First-principles data

Q: What does TASK on r2SCAN geometries give for hexagonal ZnO (P63mc) with P substituting for 6.25% of the Zn atoms (2.6×10²¹ cm⁻³) (neutral dopant superlattice, lattice fixed at the undoped r2SCAN value, C_s site, without SOC) (remark: the same calculation in HSE06 missed its lab check; the Fermi level is uncertain)?
A: The Fermi level above the valence band edge is 3.749 eV and the rise of the absorption edge is 1.918 eV.

Task: estimate the LAK on r2SCAN geometries result for an O atom (bonded to 1 In and 4 Zn; 3.37 Å from the defect) at an O vacancy (charge +2; the missing O was bonded to 4 Zn; nearest metals Zn at 1.9 Å, Zn at 2.1 Å, Zn at 2.4 Å, Zn at 2.9 Å and Zn at 2.9 Å) in amorphous In-Zn oxide (In:Zn = 1:3) (remark: such values missed their lab check; a learned potential made the glass).
Answer: quadrupole coupling C_Q of ¹⁷O 1.18 MHz